DFT results

aminated monoclinic HfO₂(001) surface carrying 3.8 μ-NH₂ and 3.8 μ-OH groups per nm², etch step *Hf + *OH + HF(g) → *Hf-F + H2O(g) (HF turning OH into H2O), A = 1.06 nm² per surface cell | r2SCAN+rVV10 (remark: the surface is metastable, as it has a lower form) | Hf-F separation at the saddle point (bond formed in the reaction) 2.38 Å | O-H separation at the saddle point (bond formed in the reaction) 1.23 Å | interatomic F-H distance in the activated complex (bond cleaved by the reaction) 1.11 Å | O–Hf distance at the saddle point, shorter of two bonds broken by the reaction 2.15 Å | r‡(O-Hf), longer of two cleaved bonds 2.39 Å | lower-bound estimate of the imaginary harmonic frequency at the transition state 143 cm⁻¹